Computed values

* transition state for the gas-phase protolysis reaction InF3 + CH3SH → In(CH3S)F2 + HF, singlet reaction channel: ωB97X-D3(BJ) distance between the In and F atoms of the bond being broken 2.13 Å, Mayer bond order of the scissile indium–fluorine bond 0.45, distance between the H and S atoms of the bond being broken 1.58 Å, Mayer bond order of the scissile hydrogen–sulfur bond 0.58, interatomic distance R(In-S) of the incipient bond 2.46 Å, forming-bond In-S Mayer BO 0.74